* N2S3O2 in C2/c, monoclinic, under 6 GPa pressure: HSE06+D3(BJ) calculated band gap 1.89 eV